MnGa2Al6 (P-62m) by PBEsol -> compression modulus 92 GPa
Mo₃Pd (Pm3̄n, no. 223), at the lattice parameters of Nb₃Pd by r2SCAN -> compression modulus 145 GPa
Mg3HgZn3O7 (R3m) by SevenNet-0 (machine-learned potential) -> compression modulus 114 GPa
Ti₄InP₃ (P6₃/mmc, no. 194) by PBEsol -> compression modulus 122 GPa
TaIrCoZn (F-43m) by PET-OMat-S (machine-learned potential) -> compression modulus 213 GPa
Ti₂FeAuCo₂Al₂ (P4̄m2, no. 115) by SevenNet-l3i5 (machine-learned potential) (remark: not the ground state; doubtful: it relaxed to a cell whose proportions differ from the given one's by over 8%) -> compression modulus 146 GPa
ordered ScRu₂Ga₀.₅In₀.₅ (P4/mmm, no. 123) by PET-MAD-S 1.6 (machine-learned potential) -> compression modulus 162 GPa
PbSnS₃ (Pm3̄m, no. 221), under 12 GPa pressure by PBEsol -> compression modulus 115 GPa
SmOBr (R3̄m, no. 166) by SevenNet-l3i5 (machine-learned potential) -> compression modulus 22 GPa
CdHg₅S₂Te₄ (P3m1, no. 156) by PET-OMat-S (machine-learned potential) -> compression modulus 36 GPa
Pd₅Pt (P6̄2m, no. 189), at the lattice parameters of Pd₅Ni by r2SCAN -> compression modulus 243 GPa
Sr₃Mg₂Bi₄ (C2/m, no. 12) by MACE-MPA-0 (machine-learned potential) -> compression modulus 29 GPa